InGaZnO4 (space group P2/m), Zn on In's site, Ga and Zn ordered in rows, charge 0, spin 1/2, on the In site with 6 O at a mean 2.19 Å, about C2h symmetry, nucleus: In with 6 O at 2.16 to 2.23 Å, 2.18 Å from the atom with the most spin, mean of 4 alike
functional: HSE06
CQ(¹¹⁵In): 139 MHz
η: 0.49
spin density integrated over the atom's Voronoi cell: -0.001 electrons
s-orbital spin population in the atom's PAW sphere: -0.002 electrons
atomic p spin population ρp (PAW sphere): -0.001 electrons

bixbyite indium sesquioxide (space group Ia-3, no. 206), pair made of a substitutional Ge impurity at the In site and the F interstitial (Ge(In)–F(i)), charge +1, spin 1/2, on the In site with 6 O at a mean 2.18 Å, about C1 symmetry, nucleus: In with 1 F at 2.14 Å and 6 O at 2.14 to 2.29 Å, 2.29 Å from the atom with the most spin
functional: DD-PBE0 on HSE06 geometries
remark: a lower, rearranged state exists
CQ(¹¹⁵In): -113 MHz
spin density integrated over the atom's Voronoi cell: -0.003 electrons